Crystal; Space group; Case; Method; Remark; Result
PdAu4In2; Cmmm, orthorhombic; neutral missing Au atom (v_{Au}) (site 1 of 2), cell size N_atoms = 28; r²SCAN; -; "mean outward displacement of first-shell atoms from the defect site -0.059 Å; maximum host-atom displacement 0.091 Å"
Y5RuIn4; P4/mmm, tetragonal; neutral missing In atom (v_{In}) (12-fold site), cell size N_atoms = 40; r²SCAN; doubtful: the result may have an error that comes from the set-up or the analysis; mean outward displacement of first-shell atoms from the defect site -0.052 Å
NbGaF6; R-3, rhombohedral; neutral missing F atom (v_{F}), cell size N_atoms = 32; PBEsol; -; "mean outward displacement of first-shell atoms from the defect site 0.971 Å; maximum host-atom displacement 1.949 Å"
CrAg7; Fm-3m, cubic; neutral Ag-on-Cr antisite defect (Ag_{Cr}), cell size N_atoms = 32; r²SCAN; -; "mean outward displacement of first-shell atoms from the defect site 0.007 Å; maximum host-atom displacement 0.007 Å"
Ta5VCN5; P3m1; neutral V vacancy, 48-atom cell; r²SCAN; -; "mean outward displacement of first-shell atoms from the defect site 0.115 Å; maximum host-atom displacement 0.157 Å"
SnGe11; Pm, monoclinic; neutral missing Ge atom (v_{Ge}) (site 11 of 11), cell size N_atoms = 24; r²SCAN; -; "mean outward displacement of first-shell atoms from the defect site -0.102 Å; maximum host-atom displacement 0.399 Å"
HgAl2SeTe3; P1, triclinic; neutral missing Al atom (v_{Al}) (site 1 of 2), cell size N_atoms = 35; HSE06; -; "mean outward displacement of first-shell atoms from the defect site -0.475 Å; maximum host-atom displacement 0.893 Å"
WIr2Co; Amm2; neutral W-on-Ir antisite (site 3 of 3), 32-atom cell; PBEsol; -; "mean outward displacement of first-shell atoms from the defect site 0.005 Å; maximum host-atom displacement 0.024 Å"
CaHf4S8; R-3m, rhombohedral; neutral missing S atom (v_{S}) (3-fold site), cell size N_atoms = 26; r²SCAN; -; "mean outward displacement of first-shell atoms from the defect site -0.007 Å; maximum host-atom displacement 0.038 Å"
RuNiAl12; Amm2, orthorhombic; neutral missing Al atom (v_{Al}) (next to 10 Al and 1 Ni), cell size N_atoms = 42; r²SCAN; -; "mean outward displacement of first-shell atoms from the defect site -0.112 Å; maximum host-atom displacement 0.347 Å"
Sc3Se; P1, triclinic; neutral missing Sc atom (v_{Sc}) (13-fold site), cell size N_atoms = 32; r²SCAN; -; "mean outward displacement of first-shell atoms from the defect site 0.004 Å; maximum host-atom displacement 0.159 Å"
TiIrSi; Pnma; neutral Ir-on-Si antisite, 24-atom cell; r²SCAN; -; "mean outward displacement of first-shell atoms from the defect site 0.001 Å; maximum host-atom displacement 0.175 Å"
ordered Hf0.75Ti0.25SSe; P-3m1, trigonal; neutral missing Se atom (v_{Se}) (next to 3 Hf), cell size N_atoms = 36; r2SCAN+D3(BJ); -; "mean outward displacement of first-shell atoms from the defect site 0.263 Å; maximum host-atom displacement 0.284 Å"
gallium(II) iodide (GaI2); C2/m, monoclinic; neutral missing Ga atom (v_{Ga}), cell size N_atoms = 24; rVV10; -; "mean outward displacement of first-shell atoms from the defect site -0.260 Å; maximum host-atom displacement 1.344 Å"
Mo9Pt2Ag; P2/m, monoclinic; neutral Pt-on-Mo antisite defect (Pt_{Mo}) (site 1 of 4), cell size N_atoms = 24; r²SCAN; -; "mean outward displacement of first-shell atoms from the defect site 0.001 Å; maximum host-atom displacement 0.056 Å"
ordered Sn0.25Ge0.125Si0.625; Cmm2, orthorhombic; neutral missing Ge atom (v_{Ge}), cell size N_atoms = 32; r²SCAN; -; "mean outward displacement of first-shell atoms from the defect site -0.163 Å; maximum host-atom displacement 0.473 Å"
TiCuAl6; P4/mmm, tetragonal; neutral missing Al atom (v_{Al}) (next to 8 Al and 4 Cu), cell size N_atoms = 32; r²SCAN; -; "mean outward displacement of first-shell atoms from the defect site -0.055 Å; maximum host-atom displacement 0.109 Å"
WFeIr2; P4/mmm, tetragonal; neutral missing Fe atom (v_{Fe}), cell size N_atoms = 32; PBEsol; -; "mean outward displacement of first-shell atoms from the defect site 0.001 Å; maximum host-atom displacement 0.040 Å"
ScZrPd4Ga2; P-6m2, hexagonal; neutral missing Zr atom (v_{Zr}), cell size N_atoms = 32; r²SCAN; -; "mean outward displacement of first-shell atoms from the defect site 0.010 Å; maximum host-atom displacement 0.116 Å"
Ti2NbAl9; I4/mmm, tetragonal; neutral Al-on-Nb antisite defect (Al_{Nb}), cell size N_atoms = 48; r²SCAN; -; "mean outward displacement of first-shell atoms from the defect site 0.026 Å; maximum host-atom displacement 0.040 Å"
Ba2Ca2PBiO; I4mm; neutral P vacancy, 35-atom cell; r²SCAN; -; "mean outward displacement of first-shell atoms from the defect site 0.057 Å; maximum host-atom displacement 0.128 Å"
Pb5SnS2Te4; Pm, monoclinic; neutral Pb-on-Te antisite defect (Pb_{Te}) (site 3 of 4), cell size N_atoms = 24; r²SCAN; -; "mean outward displacement of first-shell atoms from the defect site -0.004 Å; maximum host-atom displacement 0.108 Å"
In2AlP3; Pm, monoclinic; neutral missing P atom (v_{P}) (site 6 of 6), cell size N_atoms = 24; r²SCAN; -; "mean outward displacement of first-shell atoms from the defect site -0.056 Å; maximum host-atom displacement 0.518 Å"
TiMoAl4; I-4m2, tetragonal; neutral missing Al atom (v_{Al}) (next to 8 Al and 4 Mo), cell size N_atoms = 48; r²SCAN; -; "mean outward displacement of first-shell atoms from the defect site -0.034 Å; maximum host-atom displacement 0.096 Å"
LiMoS2; P-1, triclinic; neutral Mo-on-Li antisite defect (Mo_{Li}) (site 1 of 2), cell size N_atoms = 32; r²SCAN; -; "mean outward displacement of first-shell atoms from the defect site -0.054 Å; maximum host-atom displacement 0.076 Å"
YSc2GaN4; R3m, rhombohedral; neutral Y-on-Ga antisite defect (Y_{Ga}) (site 2 of 2), cell size N_atoms = 48; HSE06; -; "mean outward displacement of first-shell atoms from the defect site 0.122 Å; maximum host-atom displacement 0.134 Å"
Sc2NiGa; P4/mmm; neutral Ni-on-Ga antisite, 32-atom cell; r²SCAN; -; "mean outward displacement of first-shell atoms from the defect site -0.031 Å; maximum host-atom displacement 0.066 Å"
AgAl6; R-3m; neutral Al vacancy (site 3 of 3), 28-atom cell; r²SCAN; -; "mean outward displacement of first-shell atoms from the defect site -0.022 Å; maximum host-atom displacement 0.089 Å"
PdSn2; Fm-3m, cubic; neutral Sn-on-Pd antisite defect (Sn_{Pd}), cell size N_atoms = 24; r²SCAN; -; "mean outward displacement of first-shell atoms from the defect site 0.167 Å; maximum host-atom displacement 0.167 Å"
RbLiCd3O4; Cm, monoclinic; neutral missing O atom (v_{O}) (site 1 of 4), cell size N_atoms = 27; r²SCAN; -; "mean outward displacement of first-shell atoms from the defect site -0.112 Å; maximum host-atom displacement 0.308 Å"
PbCd2Se3; C2/c, monoclinic; neutral missing Se atom (v_{Se}) (site 2 of 2), cell size N_atoms = 36; r²SCAN; -; "mean outward displacement of first-shell atoms from the defect site 0.041 Å; maximum host-atom displacement 0.324 Å"
La2RhSi3; P6/mmm, hexagonal; neutral missing Rh atom (v_{Rh}), cell size N_atoms = 24; r²SCAN; -; "mean outward displacement of first-shell atoms from the defect site 0.039 Å; maximum host-atom displacement 0.039 Å"